Relaxed structures from a DFT study of the gas-phase oxidative addition Ru(CH2CHCHCH2)(CO)2 + GeH4 → RuH(CH2CHCHCH2)(GeH3)(CO)2

They can include metastable forms and fragments. Learned potentials proposed many of the starting structures.

A free molecule (6 C, 1 Ge, 10 H, 2 O and 1 Ru atoms, singlet), relaxed in ωB97X-D3(BJ):
20
pbc="F F F"
Ru -0.276 0.153 -0.637
C -0.36 0.795 1.472
H -1.34 0.911 1.943
H 0.36 0.229 2.07
C 0.106 1.852 0.637
H -0.456 2.777 0.486
C 1.282 1.589 -0.14
H 1.603 2.315 -0.889
C 1.864 0.299 -0.055
H 1.956 -0.212 0.906
H 2.646 0.054 -0.779
C 0.125 -1.062 -2.045
O 0.413 -1.775 -2.887
C -2.172 0.173 -0.825
O -3.31 0.196 -0.908
Ge -0.489 -1.979 0.656
H -0.535 -3.25 -0.224
H -1.772 -2.027 1.517
H 0.702 -2.167 1.627
H -0.349 1.129 -1.924
